{"formula": "Zr2AuGe2", "sg": "P4/mbm", "xc": "MS1", "density of states within about 0.2 eV of the Fermi energy [states/eV per atom]": 0.369}
{"formula": "In2PSb", "sg": "C2", "case": "(100) surface, 10.9 Å film", "xc": "r2SCAN+D3(BJ)-ATM+SOC", "remark": "doubtful: it includes the strain energy of another functional's geometry", "surface energy σ [J/m²]": 0.65}
{"formula": "BaMgAuGa2", "sg": "Imm2", "xc": "DFT-PBEsol", "lowest zone-centre optic mode frequency (negative when imaginary) [cm^-1]": 64.95}
{"formula": "ordered MoS0.25Se0.5Te1.25", "sg": "Cm", "case": "N atom occupying a Se lattice site (site 2 of 2), sublattice concentration 1/4", "xc": "optB88-vdW", "remark": "doubtful: it includes the strain energy of another functional's geometry", "substitutional energy [eV]": 1.10}
{"formula": "Ta2MoS5Se", "case": "neutral Ta vacancy in a sheet, simulation box of 36 atoms", "xc": "DFT-r2SCAN", "remark": "doubtful", "ionization potential [eV]": 5.93}
{"formula": "CaH2PbO2Br2", "sg": "Cm", "case": "Te atom occupying a Br lattice site (site 2 of 2), sublattice concentration 1/8", "xc": "PET-OMat-S (machine-learned potential)", "substitutional energy [eV]": 2.54}
{"formula": "Mg6CoNiAu4", "sg": "I4/mmm", "xc": "MVS", "net magnetic moment μ [μB per atom]": 0.12}
{"formula": "Nb6Mn3O11", "sg": "P-3m1", "case": "neutral O vacancy (next to 2 Mn and 2 Nb), 40 atoms per supercell, pure elements as reference", "xc": "DFT-HSE06", "remark": "not the ground state; doubtful: it includes the strain energy of another functional's geometry", "formation energy E_f [eV]": 5.62}
{"formula": "NpAsS(100) surface", "sg": "P4/nmm", "case": "3.8-Å-thick slab", "xc": "DFT-HSE06", "remark": "doubtful: it includes the strain energy of another functional's geometry", "surface energy σ [J/m²]": 0.65}
{"formula": "CaSnO3", "sg": "R-3", "case": "Lu substituting for Ca, 25% Lu", "xc": "DFT-r2SCAN", "lattice parameter along the a axis [Å]": 5.574, "c lattice constant [Å]": 15.04, "average bond length at the dopant site (6 nearest neighbors) [Å]": 2.246, "relative change in mean atomic volume [%]": 0.867}
{"formula": "Sc3InGa4O12", "sg": "C2/m", "xc": "HISS+SOC", "remark": "doubtful: it includes the strain energy of another functional's geometry", "alloy formation enthalpy from the P63/mmc parent compounds InGaO3 and ScGaO3 [meV per atom]": 6.530}
{"formula": "Sc3Cu(010) surface", "sg": "Immm", "case": "4.8-Å-thick slab", "xc": "DFT-r2SCAN", "surface energy σ [J/m²]": 1.21}
{"formula": "CsOsNO3(010) surface", "sg": "Pnma", "case": "3.6-Å-thick slab", "xc": "HISS+SOC", "ionization potential [eV]": 8.35}
{"formula": "La4RuIr", "sg": "Cmmm", "case": "(100) surface, 14.1 Å film", "xc": "MACE-MPA-0 (machine-learned potential)", "surface energy σ [J/m²]": 0.56}
{"formula": "MgZrN2", "case": "film with its surfaces parallel to the (001) planes, ~11 Å slab cut parallel to the {11-20} planes of the hexagonal parent structure", "xc": "DFT-HSE06", "ionization potential [eV]": 4.17}
{"formula": "inverse Heusler Mn2CoSb(110) surface", "case": "4.2-Å-thick slab", "xc": "PBEsol+SOC", "net magnetic moment μ [μB per atom]": 2.13}